First-principles data

PBEsol gives Al replacing Zn (6-fold site) in Ta6Zn7 in R-3m (14.3% Al) a density of states within about 0.4 eV of the Fermi level of 0.475 states/eV per atom.
r2SCAN predicts that Sb replacing Ge in A15 Mo3Ge (1 in 8) has a density of states within about 0.4 eV of the Fermi level of 0.492 states/eV per atom.
PBEsol predicts that a neutral Ga-site vacancy (6-fold site) in ZnGa5O8 in I-4m2 (28-atom cell) (remark: doubtful: it relaxed to a cell whose proportions differ from the given one's by over 8%) has a density of states within about 0.4 eV of the Fermi level of 0.339 states/eV per atom.
rev-vdW-DF2 gives Zr substituting for Y in YRh2GaSi in P4/nmm (1 in 8) a density of states within about 0.4 eV of the Fermi level of 0.498 states/eV per atom.
HSE06 gives Hf2Zr7TiZn10 in I4mm a density of states within about 0.4 eV of the Fermi level of 0.320 states/eV per atom.
HSE06 gives Al replacing B in dinickel boride in I4/mcm (6.25% Al) a density of states within about 0.4 eV of the Fermi level of 0.380 states/eV per atom.
PBEsol gives MnFeCo4Ni8 in Cm a density of states within about 0.4 eV of the Fermi level of 1.288 states/eV per atom, a spin polarisation near the Fermi level of -40.21 %, a largest spin moment on one atom of 2.062 μB and an energy of mixing from FeCo2Ni4 and MnCo2Ni4 in the R3m structure of 8.150 meV/atom.
PBEsol gives a neutral Li interstitial in CaCoTeO6 in P312 (27-atom cell) a density of states within about 0.4 eV of the Fermi level of 0.439 states/eV per atom, a spin polarisation near the Fermi level of -61.70 %, a net spin moment of the cell of 2 μB and a largest spin moment on one atom of 0.526 μB.
r2SCAN gives PdNiCuGa in I-4m2 a density of states within about 0.4 eV of the Fermi level of 0.325 states/eV per atom.
PBEsol gives Ca2PdO4 in Fd-3m a density of states within about 0.4 eV of the Fermi level of 1.021 states/eV per atom and a highest zone-centre vibration of the computed cell of 579.8 cm⁻¹.
optB88-vdW gives Al substituting for Sn (site 1 of 3) in Sn3PtS5Te3 in Cm (1 in 6) a density of states within about 0.4 eV of the Fermi level of 0.240 states/eV per atom.
r2SCAN gives Ru2GeSn in P4/mmm a density of states within about 0.4 eV of the Fermi level of 0.280 states/eV per atom.
r2SCAN predicts that Al replacing Sn in LaPt3Sn in P2 (1 in 6) has a density of states within about 0.4 eV of the Fermi level of 0.404 states/eV per atom.
mBEEF predicts that Ta2WCN2 in P1 has a density of states within about 0.4 eV of the Fermi level of 0.152 states/eV per atom.
PBEsol predicts that HfMoN in P4/nmm has a density of states within about 0.4 eV of the Fermi level of 0.423 states/eV per atom, a shear modulus (Hill average) of 153.1 GPa, a Young's modulus (Hill average) of 386.9 GPa, an elastic constant C11 of 491.0 GPa, an elastic constant C12 of 159.4 GPa and an elastic constant C13 of 165.5 GPa.
HSE06 predicts that Hf4Ta2Al3C3 in C2/c has a density of states within about 0.4 eV of the Fermi level of 0.260 states/eV per atom.